Calculated properties

When a Zn atom (neighbours O at 1.95, 1.96, 1.99 and 2.00 Å; nearest metal Zn at 3.04 Å; 2.65 Å from the defect) at interstitial H (charge 0; as H on metal; nearest metals Ga at 1.8 Å, Zn at 2.6 Å, Zn at 2.7 Å, Ga at 2.7 Å and In at 3.1 Å) in amorphous phase of In-Ga-Zn-O with 5:1:6 cation stoichiometry is calculated with HSE06 on r2SCAN geometries (remark: a learned potential made the glass; the isotropic part lacks core polarization; this form is never the stable one in HSE06), the A$_{iso}$(⁶⁷Zn) is -6.7 MHz, the principal ⁶⁷Zn HFCC (smallest in magnitude) is -6.4 MHz, the intermediate-magnitude principal component of the zinc-67 hyperfine interaction is -6.8 MHz and the zinc-67 principal hyperfine parameter A of largest magnitude is -7.0 MHz. We ran LAK on r2SCAN geometries on a Zn atom (neighbours O at 1.95, 1.96, 1.96 and 2.13 Å; nearest metal Ga at 2.88 Å; 3.63 Å from the defect) at an O vacancy (charge +1; the missing O was bonded to 1 In, 2 Ga and 1 Zn; nearest metals Ga at 1.7 Å, Zn at 1.9 Å, In at 2.5 Å, Ga at 2.7 Å and Ga at 3.0 Å) in amorphous phase of In-Ga-Zn-O with 1:3:6 cation stoichiometry (remark: not checked against measurements; a learned potential made the glass; it may ionize in a larger cell; the isotropic part lacks core polarization; this form is never the stable one in HSE06) and found that its A$_{iso}$(⁶⁷Zn) is 31.2 MHz, its principal ⁶⁷Zn HFCC (smallest in magnitude) is 30.3 MHz, its intermediate-magnitude principal component of the zinc-67 hyperfine interaction is 30.7 MHz and its zinc-67 principal hyperfine parameter A of largest magnitude is 32.6 MHz.